First-principles data

According to EAM (force field), FeCoPtNi [Pmm2] has a volume of 12 Å³ per atom.